Hf$_{2}$Ge in I4/mcm, Hf 4f XPS peak, reference: hafnium, in space group 194 | DFT (r2SCAN) | binding energy from the Fermi level: 14.01 eV | binding energy shift: -0.19 eV | initial state part of the shift: -0.28 eV | screening part of the shift: 0.09 eV
orthorhombic TbRu2CP in Cmcm, #63 | DFT (r2SCAN) | plasma energy: 3.2 eV | root mean square Fermi speed: 0.45 ×10⁶ m/s | coupling weighted logarithmic mean phonon energy: 25 meV | coupling weighted root mean square phonon energy: 36 meV | lambda times mean square phonon energy: 380 meV² | phonon energy below which half of lambda lies: 23 meV
CrPSe$_{2}$S$_{2}$ in C2/m | r²SCAN+rVV10 | rms displacement at 298 K (Se, a): 0.090 Å | rms displacement at 298 K (Se, b): 0.095 Å | rms displacement at 298 K (Se, c): 0.110 Å | rms displacement at 298 K (S, a): 0.110 Å | rms displacement at 298 K (S, b): 0.112 Å | rms displacement at 298 K (S, c): 0.124 Å
Fe2P-type Pt2Ge in P-62m, holes | r²SCAN + SOC (remark: The undoped crystal's own electrons and holes change the coefficient by 10 μV/K or more up to 10²¹ per cm³ at 300 K, up to 10²¹ at 600 K and up to 10²¹ at 900 K, and the second set's often at heavier doping and lower temperature too. Those values hang on the overlap, and on giving electrons and holes the same relaxation time. HSE06 gives these bands no gap) | Seebeck coefficient at 600 K (doping 1e+18 per cm³): 6 μV/K | Seebeck coefficient at 600 K (doping 1e+19 per cm³): 6 μV/K | Seebeck coefficient at 600 K (doping 1e+20 per cm³): 6 μV/K | Seebeck coefficient at 600 K (doping 1e+21 per cm³): 6 μV/K